Task: estimate the HSE06 hybrid DFT result for Co4Cu3PtNi6 in No. 1.
Answer: magnetic moment per atom 0.95 μ_B/atom

Task: estimate the BEEF-vdW result for HfFeIr2CoNiGa2 in No. 24.
Answer: magnetic moment per atom 0.41 μ_B/atom

Task: estimate the GGA-PBEsol result for LuVO3 in Pnma.
Answer: magnetic moment per atom 0.40 μ_B/atom

Q: What does r2SCAN+rVV10 give for ReCr2O6(001) in No. 136 (film 9.0 angstroms in thickness)?
A: The magnetic moment per atom is 0.78 μ_B/atom.

Task: estimate the rVV10 result for a sheet of VPt3S2Se6 in Pm (2 layers).
Answer: magnetic moment per atom 0.08 μ_B/atom

Task: estimate the DFT-LDA result for NpAsTe in No. 129.
Answer: magnetic moment per atom 1.19 μ_B/atom

Q: What does HSE06 hybrid DFT give for BaSr2FeO5(010) in No. 71 (film 5.8 angstroms in thickness)?
A: The magnetic moment per atom is 0.44 μ_B/atom.

Q: What does GGA-PBEsol give for HfTaCrN3 in C2/m?
A: The magnetic moment per atom is 0.32 μ_B/atom.